orthorhombic Hf2Zn2Ga (space group Cmmm, orthorhombic), (110) facet, 8.0 Å thick layer; DFT-r2SCAN; D(E) averaged from about 0.2 eV below to about 0.2 eV above E_F: 0.796 states/eV per atom
tetragonal Tb2Ni2Sn (space group P4/mbm, tetragonal); v2-sregTM; D(E) averaged from about 0.2 eV below to about 0.2 eV above E_F: 1.634 states/eV per atom; spin polarization around the Fermi energy: -59.32 %; largest on-site spin moment: 5.825 μ_B